Simulation summary

According to PBEsol ΔSCF on r2SCAN+rVV10 geometries, a surface Si atom (bonded to H and 2 Si, and to C of the adsorbate; 1.6 Å below the adsorbate-free surface's top heavy atom) beside reacted CO2 (inserted into a surface Si-Si bond) on dimerized Si(100) (2×1) fully covered by NH2/H pairs, one per dimer, with the NH2 groups in line along one side of the row (coverage 0.85 per nm²) (remark: other products may be lower) has a core-level Si 2p3/2 binding energy (from the vacuum level of the adsorbate-free surface, calibrated to one measured line) of 103.93 eV and a core-level Si 2p3/2 binding-energy shift (relative to the substrate's own line) of 0.54 eV.
According to r2SCAN meta-GGA, an O atom (bonded to 3 Ga; 3.18 Å from the defect) at an O vacancy with two H 3.5 and 4.1 Å away (charge 0; as two H on metals; the missing O was bonded to 1 In and 2 Ga; the metals nearest to the vacant site are Ga at 2.0 Å, In at 2.0 Å, Ga at 2.3 Å, In at 3.0 Å and In at 3.5 Å) in amorphous indium-gallium oxide (1:2 In:Ga) (remark: not checked against measurements; a learned potential made the glass; with the core hole its sign may differ) has an initial-state O 1s binding-energy shift (relative to its element's mean in the defect-free film) of 0.52 eV and an initial-state O 1s binding-energy shift (relative to the same atom without the defect) of 0.29 eV.
According to r2SCAN + T-matrix and Boltzmann transport, sodium replacing gallium (Na_{Ga}) in cubic GaSb (charge -2, Na relaxed off the site, like an interstitial beside a vacancy, no free-carrier scattering, 1e20 defects/cm³) (remark: this method missed its lab check on dopants that give free carriers) has a lattice thermal conductivity at 300 K (with only the defect's mass change) of 32.7 W/(m K).
At the r2SCAN on r2SCAN+rVV10 geometries level, an O atom (in HO2; bonded to H and O, and to In of the surface) of reacted H2O2 (split into HO2 (on In) and H (on O)) on bixbyite In2O3 exposing an adsorbate-free (111) plane (coverage 0.56 per nm²) (remark: other products may be lower) shows a Bader charge of O (ground state) of -0.74 e.